tetragonal Mg2CuPd (P4/mmm, #123)
functional: PET-OMAD-S (machine-learned potential)
shear modulus (Hill average): 30.15 GPa
Young's modulus (Hill average): 80.80 GPa
elastic constant C11: 146.8 GPa
elastic constant C12: 26.57 GPa
elastic constant C13: 78.27 GPa
elastic constant C33: 97.80 GPa

RuCuZnSn (F-43m)
functional: HSE06 hybrid DFT
remark: doubtful: differences from other cells or methods may come from unequal k-meshes, smearings or other settings
shear modulus (Hill average): 23.38 GPa
Young's modulus (Hill average): 66.71 GPa
elastic constant C11: 152.4 GPa
elastic constant C12: 151.0 GPa
elastic constant C44: 74.39 GPa

orthorhombic MoTaSi (Cmcm, #63)
functional: MACE-MPA-0 (machine-learned potential)
shear modulus (Hill average): 86.35 GPa
Young's modulus (Hill average): 232.1 GPa
Poisson's ratio (Hill average): 0.344
longitudinal speed of sound in a polycrystal: 5.778 km/s
transverse speed of sound in a polycrystal: 2.819 km/s
elastic Debye temperature: 377.9 K

HfZr4 (I4/m)
functional: PET-OMat-S (machine-learned potential)
shear modulus (Hill average): 30.28 GPa
Young's modulus (Hill average): 81.24 GPa
elastic constant C11: 118.0 GPa
elastic constant C12: 65.93 GPa
elastic constant C13: 72.35 GPa
elastic constant C33: 111.0 GPa

Cu3Ti (Fm-3m)
functional: PET-OMat-S (machine-learned potential)
shear modulus (Hill average): 37.48 GPa
Young's modulus (Hill average): 103.1 GPa
elastic constant C11: 228.2 GPa
elastic constant C12: 52.26 GPa
elastic constant C13: 131.8 GPa
elastic constant C33: 149.2 GPa

trigonal Zn3HgTe4 (P3m1, #156)
functional: PET-OMAD-S (machine-learned potential)
shear modulus (Hill average): 18.57 GPa
Young's modulus (Hill average): 49.07 GPa
elastic constant C11: 69.80 GPa
elastic constant C12: 36.34 GPa
elastic constant C13: 27.09 GPa
elastic constant C33: 91.35 GPa

orthorhombic Cu5Mg (Cmmm, #65)
functional: EAM (force field)
remark: doubtful: it relaxed to a cell whose proportions differ from the given one's by over 8%
shear modulus (Hill average): 18.42 GPa
Young's modulus (Hill average): 52.28 GPa
Poisson's ratio (Hill average): 0.419
longitudinal speed of sound in a polycrystal: 4.415 km/s
transverse speed of sound in a polycrystal: 1.649 km/s
elastic Debye temperature: 231.3 K

rhombohedral Zn2PdBa (R3m, #160)
functional: PET-OMAD-S (machine-learned potential)
shear modulus (Hill average): 18.02 GPa
Young's modulus (Hill average): 48.03 GPa
elastic constant C11: 98.08 GPa
elastic constant C12: 52.69 GPa
elastic constant C13: 18.89 GPa
elastic constant C33: 70.70 GPa

trigonal MgBaAsH (P3m1, #156)
functional: PET-OMat-S (machine-learned potential)
shear modulus (Hill average): 24.58 GPa
Young's modulus (Hill average): 59.92 GPa
elastic constant C11: 88.19 GPa
elastic constant C12: 35.89 GPa
elastic constant C13: 19.34 GPa
elastic constant C33: 35.37 GPa

cubic Na2KSb (Fm-3m, #225)
functional: DFT-LDA
shear modulus (Hill average): 16.18 GPa
Young's modulus (Hill average): 39.52 GPa
elastic constant C11: 38.10 GPa
elastic constant C12: 16.35 GPa
elastic constant C44: 21.13 GPa

orthorhombic Mo3NbTaW (Cmm2, #35)
functional: PET-MAD-S 1.6 (machine-learned potential)
shear modulus (Hill average): 80.95 GPa
Young's modulus (Hill average): 210.2 GPa
Poisson's ratio (Hill average): 0.298
longitudinal speed of sound in a polycrystal: 4.742 km/s
transverse speed of sound in a polycrystal: 2.542 km/s
elastic Debye temperature: 332.2 K

Mg6ZnO7 (I4/mmm)
functional: SevenNet-0 (machine-learned potential)
shear modulus (Hill average): 85.22 GPa
Young's modulus (Hill average): 212.8 GPa
elastic constant C11: 264.4 GPa
elastic constant C12: 62.76 GPa
elastic constant C13: 94.60 GPa
elastic constant C33: 235.5 GPa